According to rev-vdW-DF2, tungsten telluride (space group No. 160) has a mean atomic volume of 25.7 Å3/atom.